According to r²SCAN, B as a dilute alloying solute in tetragonal ordered Hf₀.₅Ti₀.₅N in #123 has a heat of solution of boron on the nitrogen sublattice of -0.86 eV, an E_sol(B_N) at the solubility limit of 0.33 eV and a B_N defect relaxation volume ΔV_rel of 3.5 Å³.
At the r²SCAN level, the (100) surface of Co8N in Fm-3m shows a γ_surf of 2.1 J/m^2.
At the r²SCAN level, trigonal SnO₂ in #154 shows a net spin moment of 0.0 μB per atom.
According to r2SCAN+rVV10, the (011̄2) surface of rhombohedral Sc₈CN₃ in #166 has a γ_surf of 1.5 J/m^2.
According to r²SCAN, tetragonal BeZn₃S₄ in #121 has an average volume per atom of 18 A^3/atom.
At the r2SCAN+rVV10 level, tetragonal Zn₂Pd₂Ba in #139 shows a bulk elastic modulus of 73 GPa.
At the the study of adsorption in the RPA (on RPBE's orbitals and structures) level, the (0001) surface of hexagonal In₂Pt₃ in #194 (sites: 2) shows a RPA energy of atop CO relative to its most stable non-atop site of -0.11 eV.
At the r2SCAN+rVV10 level, rhombohedral WTa₆ in #148 shows an average volume per atom of 18 A^3/atom.
At the r²SCAN level, the (1 1 2̄) surface of monoclinic InCd₂LiS₄ in #8 shows a γ_surf of 0.5 J/m^2.
According to r²SCAN, the (0 2 1) surface of monoclinic Sn₇Ge₁₆TaO₄₈ in #5 has a γ_surf of 0.9 J/m^2.
According to r²SCAN, rhombohedral Sn₃Cu₃S₈ in #166 has a volumetric mass density of 4.82 g/cm³, an energy above the convex hull of competing phases of 28 meV/atom, a cohesive energy per atom of 3.65 eV/atom and a N(E_F) of 0.25 per eV per atom.
According to HSE06, Ca5Sb2Te2 in Cmce has an average volume per atom of 32 A^3/atom.
At the the study of adsorption in HSE06+D4 (starting from r2SCAN's structures) level, the (1 1 0) surface of orthorhombic Cu₂PdTi₂ in #71 shows an E_ads(H) from HSE06+D4 of -0.99 eV, an energy of adsorption of CO from the D4-corrected HSE06 hybrid functional of -2.309 eV and a hydrogen adsorption energy minus CO adsorption energy from HSE06 with the D4 dispersion correction of 1.32 eV.
According to HSEsol, tetragonal NaCsTe in #129 has a net spin moment of 0.0 μB per atom.
According to GGA-PBEsol, Pd2MnAl in I4/mmm has a volumetric mass density of 8.65 g/cm³, an energy above the convex hull of competing phases of 103 meV/atom and a N(E_F) of 0.42 per eV per atom.
At the r2SCAN, against HSE06's band edges level, Nᵢ in inverse spinel SnZn₂O₄ in #74 shows a donor ionization energy ΔE_D from the conduction band edge of 1.12 eV and a deepest defect transition level, from the nearer of the VBM and CBM of 1.12 eV.
According to r2SCAN+D4, orthorhombic AsPO₄ in #62 has a net spin moment of 0.0 μB per atom.
At the r2SCAN+rVV10 level, orthorhombic AlCdAgTe₃ in #20 shows a bulk elastic modulus of 47 GPa.
At the r²SCAN level, orthorhombic Ir₃TiO₈ in #71 shows a volumetric mass density of 9.81 g/cm³, an energy above the convex hull of competing phases of 42 meV/atom, a cohesive energy per atom of 5.57 eV/atom and a N(E_F) of 0.36 per eV per atom.
According to HSE06, monoclinic SiS₂ in #14 has a calculated smallest direct band-gap energy E_g,dir of 4.17 eV.
According to r2SCAN+rVV10, ZnInGeAs3 in Cm has a bulk elastic modulus of 67 GPa.
At the r2SCAN+rVV10 level, ZnCN2 in I-42d shows a volumetric mass density of 3.42 g/cm³, an energy above the convex hull of competing phases of -121 meV/atom and a cohesive energy per atom of 4.91 eV/atom.
At the r²SCAN level, orthorhombic AlMg₂AgSe₄ in #31 shows an average volume per atom of 25 A^3/atom.
At the r²SCAN level, the (2 1 0) surface of cubic WNb₃ in #225 shows a work function φ of 4.0 eV.
According to r²SCAN, full-Heusler GaMnCo₂ has an rms Fermi velocity of 2.79 10⁵ m/s, a plasma energy along the a direction of 3.18 eV, a b-axis plasma energy ħω_p of 3.18 eV and an ω_p,c of 3.18 eV.
According to r²SCAN, orthorhombic Ga₈Ag₃Ca₃ in #71 has an area-averaged γ of the equilibrium crystal shape (ECS) of 0.97 J/m^2, a percentage of total facet area from the dominant form in the equilibrium morphology of 26 %, a flatness of the equilibrium crystal habit of 1.02, a crystal elongation from the Wulff construction of 1.02, a sphericity Ψ of the equilibrium particle shape of 0.97 and a ΔE_f (5 nm particle) of -0.284 eV/atom.
At the the study of a defect (r2SCAN, against HSE06's band edges, with one trapped carrier's self-interaction removed) level, Na on Cd's site in CdBe2Se3 in Fdd2 shows a defect formation energy E_f (E_F at midgap, most favorable chemical potentials) of 0.02 eV and a ΔH_f of the defect at E_F = E_VBM + E_g/2 on its energetically preferred site, in its most favorable growth limit of 0.02 eV.
At the r²SCAN level, tetragonal Al₂Fe₄C in #141 shows a formation enthalpy of -0.1 eV/atom.
At the r2SCANh level, orthorhombic Cr₁₁NbSi₂₄ in #22 shows a net spin moment of 0.0 μB per atom.
At the r²SCAN level, orthorhombic HgMg₂S₃ in #36 shows a high-frequency dielectric constant ε_∞ (r2SCAN) of 4.78.
At the G0W0 with spin-orbit coupling level, monoclinic ordered HfSe₁.₅S₁.₅ in #6 shows a calculated electronic band gap of 1.4 eV.
At the r2SCAN+rVV10 level, Li2SrSnTe4 in I-42m shows an average volume per atom of 32 A^3/atom.